{"compound": "Ba₃Pt₂Zn₃", "space_group": "Cmcm", "method": "r²SCAN", "calculated band gap [eV]": 0.00}
{"compound": "FrH2Cl3", "space_group": "C2/c", "method": "HSE", "calculated band gap [eV]": 6.56}
{"compound": "MgCoTi(PO₄)₃", "space_group": "R3c", "method": "HSE", "calculated band gap [eV]": 3.04}
{"compound": "Ni₅GeSe₂", "space_group": "I4/mmm", "method": "r2SCAN+rVV10", "calculated band gap [eV]": 0.00}